Task: estimate the r2SCAN+rVV10 result for Nb5S2 (space group I4/mmm).
Answer: elongation of the equilibrium crystal shape 1, flatness of the minimum-surface-energy crystal shape 4.8, fraction of the Wulff shape covered by the predominant {hkl} family 70 %, weighted surface energy of the Wulff shape 0.82 J m⁻², E_f of a 5 nm nanoparticle -0.510 eV per atom and sphericity of the Wulff shape 0.63